- monoclinic Co2PdNi4 (C2/m, no. 12): DFT-PBE unit cell dimension a 4.425 angstrom, unit-cell parameter b 2.555 angstrom, unit cell dimension c 14.51 angstrom, calculated density 9.338 g/cm^3, mean nearest-neighbour distance 2.481 angstrom, Pd–neighbour distance averaged over the 12 closest atoms 2.614 angstrom